the hafnium molybdenum nickel silicide HfMoNiSi<sub>2</sub> (space group I-4m2, #119) was studied in HSE12, where its density of states within about 0.2 eV of the Fermi level equals 0.351 states/eV per atom.

the scandium nickel arsenide Sc<sub>2</sub>NiAs (space group Amm2, #38) (under biaxial strain of -3% in the (001) plane, other dimensions fixed) was studied in r²SCAN+rVV10, where its density of states within about 0.2 eV of the Fermi level equals 0.519 states/eV per atom and its mean Fermi velocity equals 3.147 10⁵ m/s.

intermetallic Cu<sub>2</sub>ZnAl (space group Fm-3m, #225) (with the lattice vectors of Ir<sub>2</sub>ZnAl) was studied in r2SCAN meta-GGA, where its density of states within about 0.2 eV of the Fermi level equals 0.174 states/eV per atom, its mean Fermi velocity equals 14.39 10⁵ m/s, its Drude plasma energy (mean over directions) equals 8.379 eV and its resistivity times mean free path, ρλ (mean over directions) equals 9.970 10⁻¹⁶ Ω m².

L12 Ni3Sn (space group Pm-3m) (+1.5% biaxial strain in the (001) plane) was studied in DFT (PBEsol), where its density of states within about 0.2 eV of the Fermi level equals 0.679 states/eV per atom, its mean Fermi velocity equals 1.499 10⁵ m/s, its energy relative to the unstrained cell equals 4.375 meV/atom and its mean in-plane stress, positive in tension equals 3.699 GPa.

intermetallic MgAuZn (space group Pm, #6) was studied in HISS, where its density of states within about 0.2 eV of the Fermi level equals 0.239 states/eV per atom.

β-Sn (+1.5% uniaxial strain parallel to [110]) was studied in r²SCAN-L, where its density of states within about 0.2 eV of the Fermi level equals 0.477 states/eV per atom and its mean Fermi velocity equals 12.49 10⁵ m/s.

the sodium silver gold telluride Na<sub>2</sub>AgAuTe<sub>2</sub> (space group P-6m2, #187) was studied in v2-sregTM, where its density of states within about 0.2 eV of the Fermi level equals 0.027 states/eV per atom.

Within TM, TiGeAs (space group I4mm, #107) is found to have a density of states within about 0.2 eV of the Fermi level of 0.339 states/eV per atom and a mean Fermi velocity of 6.226 10⁵ m/s.

Within r2SCAN meta-GGA, the strontium iridium copper nitride Sr<sub>2</sub>IrCuN<sub>2</sub> (space group Pmmm, #47) is found to have a density of states within about 0.2 eV of the Fermi level of 0.256 states/eV per atom.

the hafnium vanadium niobium nitride Hf<sub>2</sub>VNbN<sub>4</sub> (space group P3m1, #156) was studied in r²SCAN+rVV10, where its density of states within about 0.2 eV of the Fermi level equals 0.306 states/eV per atom.

intermetallic BaPdCdGa (space group R3m, #160) (-1% uniaxial strain parallel to [0001]) was studied in DFT (PBEsol), where its density of states within about 0.2 eV of the Fermi level equals 0.606 states/eV per atom, its mean Fermi velocity equals 4.746 10⁵ m/s, its energy relative to the unstrained cell equals 0.392 meV/atom and its uniaxial stress, positive in tension equals -0.418 GPa.

intermetallic LaYNi<sub>4</sub>In<sub>2</sub> (space group P-6m2, #187) was studied in GAM, where its density of states within about 0.2 eV of the Fermi level equals 0.774 states/eV per atom.